Simulation summary

Within EAM (force field), rhombohedral intermetallic Ta7Pt6 (R-3m) (-0.5% uniaxial strain along [11-20]) is found to have an energy relative to the unstrained cell of 0.192 meV/atom and a uniaxial stress, positive in tension of -0.700 GPa. B20 cobalt monosilicide (P213) (+1% uniaxial strain along [111]) was studied in HSE06, where its energy relative to the unstrained cell equals 1.036 meV/atom and its uniaxial stress, positive in tension equals 3.442 GPa. Within EAM (force field), monoclinic intermetallic Co4NiCu5 (Cm) (-1.2% biaxial strain in the (100) plane) is found to have an energy relative to the unstrained cell of 2.713 meV/atom and a mean in-plane stress, positive in tension of -3.247 GPa. gahnite (zinc aluminate) (+1% uniaxial strain along [110], other dimensions held) was studied in PET-OMat-S (machine-learned potential), where its energy relative to the unstrained cell equals 1.046 meV/atom and its uniaxial stress, positive in tension equals 3.430 GPa.